Simulation summary

[B2GP-PLYP-D3(BJ)//ωB97X-D3(BJ)] gaseous Ru(tBu-dad), name: (1,4-di-tert-butyl-1,4-diazabutadiene)ruthenium (remark: not checked against measurements; a ground state's spin is unsure; spin-contaminated): adiabatic ionisation energy = 5.31 eV
[rev-vdW-DF2] formation of Mo(H₂O)N* from Mo(NH)(OH)* on the Mo/N-terminated (001) surface of β-Mo₂N (remark: this method puts whole depositions too far uphill): reaction energy with each species adsorbed separately = 1.48 eV
[DD-PBE0 on HSE06 geometries] Si-I, point defect Coᵢ, charge +1, spin 1, about Td symmetry, nucleus: Si with 4 Si at 2.36 to 2.39 Å and 1 Co at 2.74 Å, 2.74 Å from the atom with the most spin, mean of 6 alike: Voronoi atomic spin population ρ = 0.001 electrons
[RPBE//r2SCAN+rVV10] amorphous SiO₂ surface with 4.1 OH nm⁻², etch step (*O)2Si(OH)2 + HF(g) → (*O)SiF(OH)2 + *OH (HF breaking the Si-O back bond, with a neighbouring group of the surface as the proton's relay), at a site where one Si atom starts bonded to O at 1.60, O at 1.63, O at 1.64, O at 1.64 Å, 1.45 nm² cell (remark: not checked against measurements; one patch of a glass that a learned potential made; one site of one small amorphous model; the surface is metastable, as it has a lower form): E_ads before reaction (negative = bound) = -0.19 eV, ΔE_rxn (separated reactants → product) = -0.19 eV, reaction energy from the separated reactants to the product, at the best site found = -0.78 eV
[DFT-r2SCAN] GaN (P6₃mc, No. 186), substitutional Si on the Ga site at the (112̄0) prismatic stacking fault, with a shift of 1/2[1-101], charge +1: Bader charge of Si at the site nearest the fault plane = 3.12 e, nearest-neighbor distance of Si on the site nearest the fault plane = 1.766 Å, net atomic charge of Si from Bader analysis, far from the fault = 3.14 e, nearest-neighbor distance of Si far from the fault = 1.78 Å
[r2SCAN on r2SCAN+rVV10 geometries] freestanding (101)-oriented tetragonal Hf₀.₅Zr₀.₅O₂ (P42/nmc) thin film with a thickness of 8 cation layers, indexed on a 3.6 × 3.6 × 5.2 Å cell, Hf and Zr in alternate planes, in-plane lattice relaxed, with areas as cut, bare (remark: not checked against measurements): surface formation energy (mean of both faces) = 1.19 J/m^2, ΔE_tot w.r.t. the bulk P21/c phase = 324.0 meV per cation, bulk energy of the parent phase with respect to monoclinic P21/c bulk = 114.1 meV per cation, vacuum-level difference ΔE_vac between the two sides (absolute value) = 0.25 eV
[HISS] vacant O site with NH introduced, near the interface of amorphous HfO₂ on amorphous InGaZn₄O₇, 0.6 Å into the amorphous InGaZn4O7 from interface 1 (remark: one site in one model; a nearby site is lower; a lower state of another sort isn't counted; includes a wider rearrangement of the stack; a lower structure may be missing; the passivant doesn't stay bonded at the defect; not checked against measurements): E_pass (N₂ and H₂ molecular references, < 0 if exothermic) at E_F = E_midgap of amorphous InGaZn₄O₇ = 0.61 eV, energy of the passivation reaction with NH₃ that releases H₂ (negative = exothermic), E_F at midgap of amorphous InGaZn₄O₇ = 1.84 eV
[transition-state theory on optB88-vdW//r2SCAN+rVV10] a-Al₂O₃ with a surface OH coverage of 7.2 per nm², reaction BuCCH → C6H9* + H* (by C-H scission; BuCCH = 1-hexyne), 1.11 nm² cell, gas at 10 Pa (remark: r2SCAN+rVV10 missed its lab check on sticking probabilities; a lower path may exist; includes a surface proton's move; one patch of a glass that a learned potential made; the product can fall back, so it assumes a further step that takes 1 s; the slab has a lower form; with estimated vibrations): log10 of the net rate per site in s⁻¹ at 150 °C, for this reaction in the absence of competing ones = -13.0, log10 of the net rate per site in s⁻¹ at 250 °C, for this reaction in the absence of competing ones = -13.4, log10 of the net rate per site in s⁻¹ at 350 °C, for this reaction in the absence of competing ones = -13.7, log10 of the net rate per site in s⁻¹ at 450 °C, for this reaction in the absence of competing ones = -13.9
[RPBE//rev-vdW-DF2] surface-bound Al(CH₃CH(CH₃)O)(CH₃) on Al₃Ti (110), Al-terminated (remark: the same calculation in rev-vdW-DF2 missed its lab check): formation energy ΔE_f with respect to solid aluminum and gaseous CH₄, H₂O and H₂ = 1.67 eV
[r2SCAN+SOC] Al₂BaSi₂ (Pnma, No. 62), r2SCAN structure, axes b < a < c (remark: its Fermi surface is small, so slight doping could change this greatly): ballistic-limit conductance per cross-sectional area, current crossing the (111) plane = 0.0505 ×10¹⁵ S/m²
[DFT-r2SCAN] interfacial O in the Rh(111)/Ta-TaN(0001) coincidence interface (Ta-terminated TaN, WC structure type), one solute atom per 1.00 nm², matched at 16:13 surface cells, rotated by 13.9°, TaN strained by 1.5% and 1.5% (remark: this method missed its lab check; an idealized interface, with no sites tried inside the TaN; the host has moments that may be an artifact; the conductor would break within itself first): effect of solute on work of separation, per solute atom, Rice-Wang (positive = cohesion-enhancing, negative = embrittling), TaN-side fracture surface carrying the solute = -3.07 eV, change in work of separation per unit area, solute on the TaN fracture surface = -0.49 J/m^2
[DFT-HSE06] o-HfO₂ (Pca2₁, No. 29), point defect Oᵢ, charge +1, spin 1/2, about C1 symmetry, nucleus: O with 3 Hf at 2.06 to 2.15 Å, 2.55 Å from the atom with the most spin (remark: this charge is never the stable one; the electron may be partly the host's own): p contribution to the site's PAW-sphere spin magnetisation = 0.032 electrons
[vdW-DF2] fluorine adatom on a clean nickel (100) surface, coverage 1.04 per nm²: shortest adsorbate–surface F–Ni distance = 1.98 Å
[DFT-r2SCAN] zinc-blende BAs, Hᵢ-Hᵢ associate, charge 0, C3v symmetry, local vibrational mode: the 3rd highest of 6, a bend or wag of H across its bond to B, 2-fold degenerate (remark: the cell may be too small): harm. freq. = 1139 1/cm, harmonic mode frequency ω (64-site supercell, Brillouin zone sampled at one point) = 1117 1/cm, harmonic wavenumber with deuterium substituted for both of the defect's hydrogen atoms = 818 1/cm
[HSE06 on r2SCAN geometries] amorphous indium gallium oxide with an atomic In:Ga ratio of 3:1, In atom (bonded to 6 O at 2.08 to 2.27 Å), defect-free, quenched sample 3 (remark: such values missed their lab check, which had only other elements; a learned potential made the glass): ¹¹⁵In NQCC (C_Q) = 189 MHz
[r2SCAN + one-dimensional multiphonon theory with HSE06 coupling] beta-Si₃N₄, point defect Irᵢ, net spin 1 μB at charge 0 and 0 μB at charge -1 (remark: the carrier changes its orbital on the way; such values missed their lab check badly, and real capture can be far faster): direct non-radiative multiphonon capture cross-section for electrons at room temperature, defect initially in charge state 0 = 1.2e-18 cm²
[PBE0-D3(BJ)/SMD//B3LYP-D4] the aqueous cleavage of the Si-O bond of Si(OH)2F-OSiH3 (a cluster model of SiO2) by HF with H3O⁺, 3 further explicit waters, etchant at 1 mol/L, its parts already together, associative path (remark: this method missed its lab check; the change with temperature is unreliable): lg(k/s⁻¹) per bond from Eyring theory at 80 °C and c(preassociated etchant) = 1 mol/L = 2.6
[rev-vdW-DF2 on r2SCAN+rVV10 geometries] one Al atom on defect-free freestanding single-layer 1T-TiS₂ (remark: the same calculation in r2SCAN+rVV10 missed its lab check): −ΔE_ads at the most stable site, relative to the free atom = 3.26 eV, ΔE_TS for atom permeation, referenced to the gas-phase atom = -1.26 eV
[harmonic transition-state theory on rev-vdW-DF2] the reaction Mo(cyclo[C(CHCH3)CHCHCHCHCH])(PhEt)* → Mo(PhEt)* + cyclo[C(CHCH3)CHCHCHCHCH]* on Mo(110), PhEt: ethylbenzene (remark: this method missed its lab check on barriers; the barrier may be far too high, as the path may not begin at the reactant's lowest pose): log10 k_fwd (s⁻¹) at 200 °C = 4.5, log10 k_fwd (s⁻¹) at 300 °C = 6.1, log10 k_fwd (s⁻¹) at 400 °C = 7.2, log10 of the backward rate constant in site⁻¹ s⁻¹ at 300 °C and unit coverages = 1.8
[DFT-r2SCAN] an O vacancy holding one H in amorphous In-Ga-Zn oxide (In:Ga:Zn = 3:1:1), charge 0, with H bonded to Zn at 1.75 Å, In at 1.85 Å, and 2.27 Å from the nearest O (remark: a learned potential made the glass): net atomic charge of H from Bader analysis = -0.34 e
[r2SCAN with half a core hole] low-density a-InGaZnO₄ (ρ = 5.24 g/cm³), O atom (of those within 4 Å) whose 1s level changes most at an O vacancy (charge +2) (remark: such values missed their lab check; a learned potential made the glass; most sites include a lasting rearrangement of the glass): O K-edge NEXAFS centroid position over 528–548 eV, highest among 16 sites, after broadening by 1 eV and aligning to the peak measured for ZnO = 539.19 eV, 1-sigma spread of the intensity-weighted mean energy of the O K-edge absorption over 16 sites = 0.26 eV, O K-edge onset shift relative to the same atom without the defect, averaged over 16 sites = -0.21 eV, displacement of the oxygen K-edge absorption threshold energy from the same atom's defect-free value, minimum over 16 sites = -1.22 eV, defect-induced shift of the O K-edge XAS onset for the same atom (highest of 16 sites) = 0.32 eV, site-to-site variation in the shift of the oxygen K-edge onset (1σ, 16 sites) = 0.42 eV
[DFT-r2SCAN] amorphous indium gallium oxide with an atomic In:Ga ratio of 1:2, O atom (bonded to 2 In and 2 Ga; 3.09 Å from the defect) at an O vacancy holding one H (charge -1; as H on metal; the missing O was bonded to 2 In and 1 Ga; nearest metals Ga at 1.5 Å, In at 2.0 Å, In at 2.4 Å, Ga at 3.0 Å and Ga at 3.4 Å) (remark: such values missed their lab check; a learned potential made the glass; metals trap two of the electrons, and in HSE06 such forms are almost never as stable as charge +1): ¹⁷O C_Q = -2.21 MHz, η_Q = 0.57
[rev-vdW-DF2//r2SCAN+rVV10] H-covered silicon (001) surface with 2×1 periodicity, apart from the reaction site, containing one C atom in the nearest like top-layer site not bonded to the reaction site, reaction Cl* + H* → HCl(g) (recombinative desorption) at neighbouring atoms of two dimers in one row (Si-Cl and Si-H), 2.36 nm² cell (remark: not checked against measurements): reaction energy to the separated products = 3.07 eV, E_rxn, adsorbed final state, no desorption = 2.87 eV, desorption energy of the volatile product = 0.20 eV
[optB88-vdW//rev-vdW-DF2] TiP-type HfP (remark: not checked against measurements): harmonic Gibbs free energy of formation at 200 °C from solid Hf and black phosphorus = -1.300 eV/atom, harmonic Gibbs free energy of formation at 300 °C from solid Hf and black phosphorus = -1.295 eV/atom, harmonic Gibbs free energy of formation at 400 °C from solid Hf and black phosphorus = -1.289 eV/atom